Simulation summary

According to LDA, Y-doped polar orthorhombic (Pca2_1) Hf0.5Zr0.5O2 with Y on 6.25% of cation sites, compensating vacancies on 1.56% and uncompensated vacancies on 1.56% of the O sites (unstressed, disorder represented by a single Hf15Zr15Y2O62 quasirandom cell) (remark: not checked against measurements) has an isotropic aggregate bulk modulus, (KV + KR)/2 of 220 GPa and a shear modulus (Voigt–Reuss–Hill average) of 103 GPa.

According to rev-vdW-DF2, AlH3(N(CH3)3) adsorbed on Al-terminated Al3Ta(110) precovered with 3.6 N(CH3)2 per nm² (in-plane cell area 1.4 nm²) (remark: this method missed its lab check on clean surfaces; an adsorbed state may be short-lived) has a chemisorption or physisorption energy (negative if bound) of -0.51 eV.

At the transition-state theory on r2SCAN+rVV10 (no better than guessing on published processes) level, the initial uptake of (cyclopentadienyl)tris(dimethylamido)hafnium after the inhibitor butanal (100 Pa; a layer with a one-molecule gap in each cell wherever it stays) on bare W(110) versus amorphous SiO2 with 4.1 OH per nm² (precursor at 10 Pa) (remark: this method missed its lab check on sticking probabilities; first steps on ideal surfaces, not a film's selectivity; one patch of a glass that a learned potential made; the slab has a lower form; this approach missed its lab check on selectivity; uptake on W(110) may be too low) shows a lg of the substrate-to-substrate uptake rate ratio, W(110) divided by SiO2, T = 150 °C of -3.7, a lg of the substrate-to-substrate uptake rate ratio, W(110) divided by SiO2, T = 250 °C of -5.1 and a lg of the substrate-to-substrate uptake rate ratio, W(110) divided by SiO2, T = 350 °C of -6.0.

According to ωB97M-V//ωB97X-D3(BJ), the gas-phase ion-pair formation e⁻ + tfac → CH3C(O)CHCO⁺ + CF3⁻ + e⁻ (parent molecule: the neutral radical of the trifluoroacetylacetonato ligand) (remark: not checked against measurements) has a 0 K thermochemical threshold energy of 8.86 eV.

At the LAK on r2SCAN geometries level, an In atom (bonded to 5 O at 2.04 to 2.21 Å) in amorphous InGaZnO_x (In/Ga/Zn molar ratio 3/1/2) (non-defective cell, melt-quench realization 6) (remark: such values missed their lab check, which had only other elements; a learned potential made the glass) shows a quadrupole coupling constant C_Q of ¹¹⁵In of -334 MHz.

According to CCSD(T)//ωB97X-D3(BJ), the gas-phase dissociation GeMeBr → GeBr + CH3 (remark: not checked against measurements) has a bond dissociation energy D_0 of 2.67 eV.

At the r2SCAN+rVV10 on rescaled rev-vdW-DF2 geometries level, inward diffusion of N at the Mo(111) surface (1.9 N atoms/nm², from its most stable site up to 2.15 Å deep to that 2.15 to 4.3 Å deep) shows a zero-point-exclusive overall barrier height of 1.17 eV.

According to HSE06 on r2SCAN geometries, a Zn atom (bonded to 5 O; 3.15 Å from the defect) at interstitial H (charge -1; as a hydroxyl; nearest metals Ga at 2.5 Å, Zn at 2.7 Å, In at 2.7 Å, Zn at 3.1 Å and In at 3.2 Å) in amorphous In-Ga-Zn oxide (In:Ga:Zn = 4:1:1) (remark: such values missed their lab check; a learned potential made the glass; it may ionize in a larger cell; metals trap two of the electrons, and in HSE06 such forms are almost never as stable as charge +1) has a nuclear quadrupole coupling constant C_Q of ⁶⁷Zn of -25.1 MHz.